Computed values

monoclinic Ag₂SiSe₃ [P2₁/c] by GGA-PBEsol => lowest optical phonon at the zone centre (negative if imaginary) 29.66 cm⁻¹
tetragonal AgCu₂I₄ [I4̄] by TM => density of states within about 0.4 eV of the Fermi level 0.783 states/eV per atom